DFT results

DFT-PBEsol predicts that MgCdS2 [P3m1] (+3% uniaxial strain along [0001]) has a frequency of the lowest Γ-point optical mode (negative values denote imaginary frequencies) of 60.64 cm-1, a directionally averaged lattice thermal conductivity κ<sub>L</sub> at room temperature of 12.55 W m⁻¹ K⁻¹, a κ<sub>ph</sub>(300 K) perpendicular to the c axis of 13.56 W m⁻¹ K⁻¹, a lattice thermal conductivity in the c direction at room temperature of 10.53 W m⁻¹ K⁻¹ and a direction-averaged lattice contribution to the thermal conductivity at room temperature with every element isotopically pure of 12.98 W m⁻¹ K⁻¹.
DFT-PBEsol predicts that Cu<sub>2</sub>TaTi [P-6m2, No. 187] has a density of states N(E) averaged over approximately E<sub>F</sub> ± 0.2 eV of 0.995 states/eV per atom, a free-carrier plasma energy averaged over all directions of 4.533 eV, a bare in-plane plasma frequency ω<sub>p</sub>,ab of 4.388 eV, an unscreened plasma frequency along c of 4.810 eV, an orientationally averaged ρλ figure of merit of 9.642 10⁻¹⁶ Ω m² and a bulk resistivity × MFP, basal plane of 10.00 10⁻¹⁶ Ω m².
PBEsol+D3(BJ) gives GaAlSb2 [P-4m2] (+2.4% biaxial strain in the (001) plane, other dimensions held) (remark: doubtful: the gap is so narrow that the bands may be inverted) a CBM effective mass of 0.11 mₑ.
TPSS gives AlScN<sub>2</sub> [P3m1, No. 156] (+2.4% biaxial strain in the (0001) plane, other dimensions held) a calculated band-gap energy of 3.03 eV.